Computed values

## AlNbO6Pb2 [Fm-3m, cubic], +2.4% uniaxial strain parallel to [110]
DFT-r2SCAN results
direction-averaged hole mass mh (harmonic mean): 0.435 m₀
E(ε) − E(0): 5.271 meV/atom
axial stress under uniaxial loading (tensile positive): 5.990 GPa

## BaFSe2Y [P4/mmm, tetragonal]
DFT (LDA) results
direction-averaged hole mass mh (harmonic mean): 0.409 m₀
Hill-averaged shear modulus GH: 35.25 GPa
aggregate Young's modulus Y (VRH): 89.71 GPa
elastic stiffness coefficient c11: 141.2 GPa
elastic stiffness coefficient c12: 30.27 GPa

## Mg2O4Pt [Cmmm, orthorhombic]
DFT (LDA) results
direction-averaged hole mass mh (harmonic mean): 1.544 m₀

## Ge8H24N6NiO4 [P-1]
rVV10 results
remark: doubtful
direction-averaged hole mass mh (harmonic mean): 3.480 m₀

## TlAlPAs [Pmm2]
TASK results
direction-averaged hole mass mh (harmonic mean): 0.170 m₀

## Ga3AlN4 [P3m1], +1.6% uniaxial strain along [0001]
DFT (LDA) results
direction-averaged hole mass mh (harmonic mean): 0.592 m₀

## C14H4Se12 [P-1, triclinic]
rVV10 results
direction-averaged hole mass mh (harmonic mean): 1.208 m₀

## Cd4Se5Sn4Te3 [Cmm2, orthorhombic]
r²SCAN+rVV10 results
direction-averaged hole mass mh (harmonic mean): 0.286 m₀

## Cl6KV [F-43m, cubic], -2% uniaxial strain parallel to [111]
DFT-r2SCAN results
remark: doubtful
direction-averaged hole mass mh (harmonic mean): 1.581 m₀

## nitrogen [P63/mmc, hexagonal], +2% biaxial strain parallel to (0001), zero out-of-plane strain
DFT (LDA) results
direction-averaged hole mass mh (harmonic mean): 2.503 m₀
E(ε) − E(0): -0.481 meV/atom
average in-plane stress (tensile positive): 0.181 GPa

## C6H4Br2O2Se [Pc, monoclinic], at 0.5 GPa
MS-B86bl results
remark: doubtful
direction-averaged hole mass mh (harmonic mean): 4.718 m₀

## GaInS3 [P61, hexagonal], -1% (0001) biaxial strain
DFT-r2SCAN results
remark: doubtful: two programs disagree under PBEsol
direction-averaged hole mass mh (harmonic mean): 6.204 m₀